DFT results

crystal  symmetry  method  result  measured
tetragonal ThSiTe  I4/mmm  r2SCAN+rVV10  density 8.08 g/cm³; energy above competing phases 12 meV/atom; cohesive energy 5.61 eV/atom; states at Fermi level 0.20 per eV per atom  ThSiTe (tetragonal, P4/nmm): density 7.97 g/cm³ (powder, directly measured)
orthorhombic LaN  Imm2  DFT (r2SCAN)  density 6.76 g/cm³; cohesive energy 5.89 eV/atom  LaN (Fm-3m): density 6.73 g/cm³, cohesive energy 6.26 eV per atom
tetragonal Pt$_{2}$Si  -  DFT (r2SCAN)  density 15.00 g/cm³; cohesive energy 6.09 eV/atom; states at Fermi level 0.23 per eV per atom  density 15.196 g/cm³ (α, ZrH2 type, at 34 at.% Si, X-ray density)
triclinic Na$_{4}$GeO$_{4}$  P$\bar{1}$  DFT (r2SCAN)  density 3.14 g/cm³; energy above competing phases -123 meV/atom; cohesive energy 4.05 eV/atom  -
orthorhombic NiO$_{2}$  Pnnm  DFT (r2SCAN)  density 5.89 g/cm³; cohesive energy 4.24 eV/atom; states at Fermi level 0.21 per eV per atom  -
TlAsO2  C2/c  r2SCAN+rVV10  density 6.95 g/cm³; energy above competing phases 76 meV/atom; cohesive energy 3.87 eV/atom  -
tetragonal ReAlSi  P4/nmm  DFT (r2SCAN)  density 9.91 g/cm³; energy above competing phases -126 meV/atom; cohesive energy 5.74 eV/atom  -
CuSi2P3  Imm2  r2SCAN+rVV10  density 3.32 g/cm³; energy above competing phases 5 meV/atom; cohesive energy 4.33 eV/atom  -